Simulation summary

Compound  Symmetry  Case  Theory  Remark  avg. transverse strain εT [%]
CdI2-type SiS2  -  uniaxial [11-20] strain of -0.5%  HSE06+D3  -  0.074
Hf2VMo2  R-3m  +2.4% uniaxial strain along [11-20]  r²SCAN  -  -0.835
Zn2STe  P3m1  uniaxial [11-20] strain of +2%  HSE06  -  -0.551
In3N2P  P3m1  uniaxial [11-20] strain of +1%  r²SCAN  -  -0.310
magnesium cadmium zinc sulfide MgCdZn2S4  I-42m  uniaxial [110] strain of +1.5%  r²SCAN  -  -0.468
cobalt nickel germanide Co2NiGe2  R3m  uniaxial [11-20] strain of -0.8%  r²SCAN  -  0.328
γ-InSe  R3m  -1.5% uniaxial strain along [1-100]  r²SCAN+D3(BJ)  -  0.422
4H-ZnS  P6_3mc  uniaxial [0001] strain of -1%  HSE06  -  0.296
magnesium mercury zinc selenide MgHg2ZnSe4  R3m  uniaxial [0001] strain of +2.4%  r²SCAN  -  -0.726
In7As2Sb5  R3m  -0.75% uniaxial strain along [11-20]  PBEsol  -  0.233
niobium sulfide Nb2S  P4/nmm  uniaxial [110] strain of +3%  r²SCAN+D3(BJ)  -  -0.790
B2PAs  I-42d  uniaxial [110] strain of -1.5%  r²SCAN  -  0.173
ZrSnS2Te2  P3m1  -1.5% uniaxial strain along [11-20]  rVV10  -  0.561
scandium oxide Sc6O  P-31m  uniaxial [0001] strain of -4.5%  r²SCAN  -  1.004
ilmenite NiTiO3  R-3  -1.5% uniaxial strain along [0001]  HSE06  not the ground state  0.343
InGa5BAs7  R3m  uniaxial [0001] strain of +3%  r²SCAN  -  -0.526
GaAl2N2P  P3m1  -2.25% uniaxial strain along [11-20]  r²SCAN  -  0.569
GeSi2  P3m1  -1.2% uniaxial strain along [0001]  r²SCAN  -  0.194
hafnium selenide Hf3Se2  I4/mmm  uniaxial [110] strain of +1%  r²SCAN+D3(BJ)  -  -0.260
zirconium molybdenum nitride ZrMoN  P4/nmm  uniaxial [110] strain of +0.5%  r²SCAN  -  -0.116
indium aluminum nitride In2AlN3  P3m1  uniaxial [0001] strain of -0.5%  r²SCAN  -  0.125
Ti-Nb-Mo-Zn compound TiNbMoZn  P4mm  uniaxial [001] strain of -2%  r²SCAN  -  0.557
NbPtAl2  P4/mmm  -0.75% uniaxial strain along [001]  r²SCAN  -  0.442
RbNaTeCl6  P312  -1.2% uniaxial strain along [1-100]  r²SCAN  -  0.522
ZrSn2S2Se4  P3m1  uniaxial [0001] strain of -1.2%  r²SCAN+D3(BJ)  -  0.101
MgNaAgSnS4  I-4  uniaxial [001] strain of +0.8%  r²SCAN  -  -0.331
scheelite-type CaMoO4  I41/a  +2% uniaxial strain along [001]  r²SCAN  -  -0.445
Hf2GeS4Se2  Cm  uniaxial [010] strain of -1.5%  r²SCAN+D3(BJ)  -  0.323
Ta2W4Mo  R-3m  +1.6% uniaxial strain along [0001]  r²SCAN  -  -0.519
Hf2TiMnAl3  P6mm  -1% uniaxial strain along [11-20]  r²SCAN  doubtful  0.205
B2AsSb  R3m  uniaxial [1-100] strain of -1.5%  r²SCAN  -  0.218
barium nickel oxide BaNiO3  P6_3mc  uniaxial [11-20] strain of -1.5%  PBEsol  -  0.232